DFT results

With SCAN, we obtain for PdRhIn₂ (space group Fm3̄m, No. 225) a formation energy of -0.47 eV per atom.